Simulation summary

[LDA] LiAg2Al in Pm-3m, #221 (remark: doubtful: it includes the strain energy of another functional's geometry): total-energy difference E − E(ordered Fm-3m) = 64.15 meV/atom